First-principles data

Formula, Case, Functional, Result
CH3F/Mo(110) adsorption system, -, rev-vdW-DF2, smallest bond length between F of the adsorbate and Mo of the surface 2.42 Å; maximum C–H bond distance in the adsorbate 1.10 Å; r(C–F) within the adsorbate 1.43 Å
"atomic F adsorbed on a free monolayer of MoS2, with one top S in 16 missing", 0.72 adsorbates per nm², r2SCAN+rVV10, shortest F_ads–Mo_surf bond distance 2.14 Å